{"formula": "SbSe2", "sg": "C2/m", "xc": "DFT (r2SCAN)", "magnetization M [μB per atom]": 0.00}
{"formula": "fluoborite (Mg3BO3F3)", "xc": "r²SCAN+rVV10", "magnetization M [μB per atom]": 0.00}
{"formula": "inverse Heusler AlCoFe2", "xc": "DFT (r2SCAN)", "magnetization M [μB per atom]": 1.54}
{"formula": "Na2SnTe4", "sg": "P21/c", "xc": "DFT (r2SCAN)", "magnetization M [μB per atom]": 0.00}
{"formula": "LiAuSe2", "sg": "C2/m", "xc": "r²SCAN+rVV10", "magnetization M [μB per atom]": 0.00}
{"formula": "Ag2In2Te3S", "sg": "C2", "xc": "DFT (r2SCAN)", "magnetization M [μB per atom]": 0.00}
{"formula": "ordered AgI1.5Cl0.5", "sg": "P-1", "xc": "r²SCAN+rVV10", "magnetization M [μB per atom]": 0.00}
{"formula": "scandium osmium germanide (Sc4Os7Ge6)", "sg": "Im-3m", "xc": "DFT (r2SCAN)", "magnetization M [μB per atom]": 0.07}
{"formula": "MgSb2Te4", "sg": "R-3m", "xc": "r²SCAN+rVV10", "magnetization M [μB per atom]": 0.00}
{"formula": "zinc indium tin phosphide (ZnIn2SnP4)", "sg": "I-42m", "xc": "DFT (r2SCAN)", "magnetization M [μB per atom]": 0.00}
{"formula": "LiAu4F5", "sg": "I4", "xc": "r²SCAN+rVV10", "magnetization M [μB per atom]": 0.00}
{"formula": "cerium palladium germanide (CePd2Ge2)", "sg": "I4/mmm", "xc": "DFT (r2SCAN)", "magnetization M [μB per atom]": 0.00}
{"formula": "Mn-Fe-Al compound MnFeAl12", "sg": "Amm2", "xc": "DFT (r2SCAN)", "magnetization M [μB per atom]": 0.00}
{"formula": "Rh2ZnO4 spinel", "xc": "DFT (r2SCAN)", "magnetization M [μB per atom]": 0.00}
{"formula": "hexahydroborite (Ca[B(OH)4]2·2H2O)", "xc": "r²SCAN+rVV10", "magnetization M [μB per atom]": 0.00}
{"formula": "Ag2CdGeSe4", "sg": "I-4", "xc": "hybrid DFT (HSE06)", "magnetization M [μB per atom]": 0.00}